First-principles data

We ran PET-OMat-S (machine-learned potential) on ordered Zr$_{0.5}$Ti$_{0.5}$Re$_2$ in P6$_3$mc, hexagonal and found that its v$_t$ (polycrystal) is 2.033 km/s and its Debye temperature Θ$_D$ from the average sound velocity is 266.1 K.

We ran r²SCAN on hafnium(III) nitride in P6$_3$/mmc, hexagonal (remark: doubtful) and found that its mean Fermi speed is 5.087 10⁵ m/s.

When the (100) facet of rutile hafnium(IV) oxide in P4$_2$/mnm, tetragonal (thickness t = 9.6 Å) is calculated with MACE-MPA-0+D3(BJ) (machine-learned potential), the surface energy σ is 1.46 J/m^2.

When a neutral Sn-on-Se antisite defect (Sn$_{Se}$) (next to 2 Sn and 1 Zr) in a sheet of Sn$_2$ZrPtS$_4$Se$_4$ (36-atom host supercell) is calculated with GGA-PBEsol, the calculated max. energy gap near E$_F$ is 0.386 eV and the calculated highest occupied to lowest unoccupied eigenvalue gap is 0.000 eV.

We ran MACE-MPA-0 (machine-learned potential) on MoCrB$_8$ in P$\bar{1}$, triclinic and found that its mean atomic volume is 8.1 Å3/atom.

When neutral interstitial Ru (Ru$_{i}$) in LaRu$_2$As$_2$ in I4/mmm, tetragonal (relative to the pure elements, supercell of 25 atoms) is calculated with GGA-PBE (remark: doubtful: it includes the strain energy of another functional's geometry), the formation energy is 2.56 eV.

We ran PBE+D3(BJ) on a free-standing 2D crystal of GeSSe in P3m1, trigonal (1L) (remark: doubtful: the gap is so narrow that the bands may be crossed or inverted) and found that its calculated energy band gap is 0.09 eV.

When a sheet of Janus PtSSe in P3m1 (1 layer) is calculated with rev-vdW-DF2 (remark: doubtful), the E$_{vac}$ − E$_{VBM}$ is 6.53 eV.

We ran GGA-PBE on the (010) facet of Zr$_2$Ti$_2$NbN$_5$ in Immm, orthorhombic (thickness t = 8.8 Å) and found that its DOS near E$_F$ (about ±0.2 eV) is 0.394 states/eV per atom.

We ran PW91 on a Sn-on-Zn substitution (Sn$_{Zn}$) in PdZnAl$_4$ in I422, tetragonal (1 out of 4) and found that its DOS near E$_F$ (about ±0.4 eV) is 0.323 states/eV per atom.

We ran GGA-PBE on a neutral Cd-on-Mg antisite defect (Cd$_{Mg}$) in ordered Mg$_{0.75}$Cd$_{0.25}$Te in P$\bar{4}$3m, cubic (32-atom host supercell) and found that its average displacement of first-nearest-neighbor atoms away from the defect site is 0.045 Å and its largest displacement of a host atom is 0.045 Å.

We ran GGA-PBEsol on the (11$\bar{2}$0) facet of ordered Sn$_{0.25}$Si$_{0.25}$Ge$_{0.5}$ in R3m, rhombohedral (H-capped slab of thickness 6.2 Å) and found that its E$_{vac}$ − E$_{VBM}$ is 4.67 eV.